Within rev-vdW-DF2 with spin-orbit coupling, a vertical heterojunction of single-layer MoSe2 over single-layer WSe2 in parallel AbA BcB stacking (sites lettered from the bottom, anions in capitals, strained to a common lattice, doped by two symmetric gates, carriers at 300 K, atoms held fixed, steps are vacuum above minus below, each extrapolated to the plane midway between the outermost atoms) (remark: the same calculation in r2SCAN+rVV10 missed its lab check) is found to have an electrostatic potential step with 3×10¹³ electrons per cm² of -120.5 mV. Within rev-vdW-DF2 with spin-orbit coupling, 3L MoS2 (AbA/BcB/AbA) (site letters run upward, anions uppercase, doped between two symmetric gate electrodes, Fermi statistics at 300 K, nuclei fixed, step = V_above − V_below with each vacuum potential extrapolated to mid-height between the outermost atoms) (remark: the same calculation in r2SCAN+rVV10 missed its lab check) is found to have an electrostatic potential step with 3×10¹³ electrons per cm² of 0.0 mV. Within rev-vdW-DF2 with spin-orbit coupling, an antiparallel-stacked SnS2 bilayer in the AbC AcB configuration (site letters run upward, anions uppercase, doped between two symmetric gate electrodes, Fermi statistics at 300 K, nuclei fixed, step = V_above − V_below with each vacuum potential extrapolated to mid-height between the outermost atoms) (remark: the same calculation in r2SCAN+rVV10 missed its lab check) is found to have an electrostatic potential step with 3×10¹³ electrons per cm² of -19.8 mV. Within rev-vdW-DF2 with spin-orbit coupling, an antiparallel bilayer of WS2 on MoS2 in AbA BaB stacking (sites lettered from the bottom, anions in capitals, strained to a common lattice, doped by two symmetric gates, carriers at 300 K, atoms held fixed, steps are vacuum above minus below, each extrapolated to the plane midway between the outermost atoms) (remark: the same calculation in r2SCAN+rVV10 missed its lab check) is found to have an electrostatic potential step with 3×10¹³ electrons per cm² of 119.0 mV.